r2SCAN meta-GGA gives Na<sub>2</sub>AlGaTe<sub>4</sub> (I-42m) a formation energy of -0.77 eV per atom.
MACE-MPA-0 (machine-learned potential) gives RhCu3Al4 (P4/mmm) a formation energy of -0.41 eV per atom.
DFT (PBEsol) gives BaSrSc<sub>2</sub>Te<sub>6</sub> (Cm) a formation energy of -1.21 eV per atom.
PET-OMAD-S (machine-learned potential) predicts that SnPbAuI7 (P1) has a formation energy of -0.52 eV per atom.